Simulation summary

DFT (r2SCAN) predicts that Pd5CuAg2 in I4/mmm, no. 139 has an average Bader volume per Pd atom of 16.0 Å³, an average Bader volume per Cu atom of 12.2 Å³ and an average Bader volume per Ag atom of 14.9 Å³.
DFT (r2SCAN) predicts that Zr2Ti2C3 in C2/m, no. 12 has an imaginary part of the interband dielectric function at 3 eV of 12 and an imaginary part of the interband dielectric function at 5 eV of 9.6.
DFT (r2SCAN) predicts that Ni5CuGe2 in Pbam, no. 55 has a Ni–Ge nearest-neighbor distance of 2.46 Å and a Ni–Cu nearest-neighbor distance of 2.47 Å.
DFT (r2SCAN) gives Ni2Rh5Ir2 in P-1, no. 2 a Fermi-level DOS including spin-orbit effects of 1.18 per eV per atom and an atomisation energy per atom including spin-orbit effects of 5.35 eV/atom.
r2SCAN+rVV10 shifted to the HSE06 gap gives zincalstibite (Zn2AlSb(OH)12) a static refractive index n(0) of 1.60, an electronic part of the relative permittivity (ε_el) of 2.57, a refractive index at 589 nm of 1.62, a Δn(λ → ∞) of 0.006, an optical birefringence at 589 nm of 0.008 and an Abbe number (ν_d) of 67.
r2SCAN shifted to the HSE06 gap gives Ba3Lu4O9 in R32, no. 155 an ordinary refractive index at 589 nm of 1.98 and a n_c(589 nm) of 2.02.
DFT (r2SCAN) predicts that the 99Ru Mössbauer parameters of FeRuAl2 in P4/mmm, no. 123 has a δ_IS (Ru, rel. to Ru metal) of -0.39 mm/s, a quadrupole coupling eQV_zz at the Ru site of -0.30 mm/s, an EFG tensor eigenvalue V_zz for Ru of -3.84 ×10²¹ V/m² and a quadrupole asymmetry parameter for ruthenium of 0.04.
DFT (r2SCAN) gives PbGa12O19 in P6_3/mmc, no. 194 a calculated energy band gap of 3.1 eV.